Q: What does rMS-RPBEl give for V$_{8}$Pt intermetallic in I4/mmm, No. 139?
A: The formation energy from the elements is -0.24 eV atom⁻¹.

Task: estimate the GAM result for silver sodium manganese telluride (AgNaMnTe$_{2}$) in F222, No. 22 (remark: doubtful: it includes the strain energy of another functional's geometry).
Answer: formation energy from the elements -0.25 eV atom⁻¹

Q: What does rSCAN give for cadmium zinc sulfide (Cd$_{4}$ZnS$_{5}$) in I-4m2, No. 119 (remark: doubtful: it includes the strain energy of another functional's geometry)?
A: The formation energy from the elements is -0.82 eV atom⁻¹.

Task: estimate the r2SCAN+SOC result for Ga4AlBP4Sb2 in Cm (remark: doubtful: it includes the strain energy of another functional's geometry).
Answer: formation energy from the elements -0.31 eV atom⁻¹